First-principles data

Calculations on a (101̄0)-oriented wurtzite germanium carbide surface (11.3 Å film, hydrogen-capped) with revPBE+D3(BJ) yield an EA of 1.50 eV.